Calculated properties

[OFR2] Hf-Rh compound Hf7Rh6 [R-3m, No. 166] (remark: doubtful: it includes the strain energy of another functional's geometry): ΔHf = -0.70 eV atom⁻¹
[HSE] Ca4Ti3O10 [I4/mmm]: ΔHf = -3.25 eV atom⁻¹; vs measured: Ca4Ti3O10 (Pbca): formation enthalpy -5671.7 kJ/mol (298 K)
[vdW-DF-C09] lanthanum indium selenide (La5InSe4) [I4/m, No. 87] (remark: doubtful: it includes the strain energy of another functional's geometry): ΔHf = -1.71 eV atom⁻¹
[RPA@r2SCAN] yttrium copper silver oxide (Y2CuAgO4) [P-6m2, No. 187]: ΔHf = -2.58 eV atom⁻¹
[r²SCAN] BeMnO2 [I-42d] (remark: not the ground state): ΔHf = -2.36 eV atom⁻¹
[GGA-PBEsol] Pb2CdSeTe2 [I4/mmm]: ΔHf = -0.34 eV atom⁻¹
[r²SCAN] Ni-Co-Cu-In compound Ni2CoCuIn2 [P3m1, No. 156] (remark: doubtful: it includes the strain energy of another functional's geometry): ΔHf = 0.02 eV atom⁻¹
[r²SCAN] lanthanum copper tin selenide (La3CuSnSe7) [P63, No. 173]: ΔHf = -1.65 eV atom⁻¹
[MACE-MPA-0 (machine-learned potential)] Mn-Cr-Al compound MnCr6Al5 [Cmmm, No. 65]: ΔHf = 0.01 eV atom⁻¹
[GGA-PBEsol] BaCdO2 [P3121]: ΔHf = -1.86 eV atom⁻¹
[GGA-PBEsol] lanthanum copper germanide (La3Cu4Ge4) [I-43m, No. 217]: ΔHf = -0.46 eV atom⁻¹
[MS-PBEl] ZrTiS4 [C2/m] (remark: doubtful: it includes the strain energy of another functional's geometry): ΔHf = -1.41 eV atom⁻¹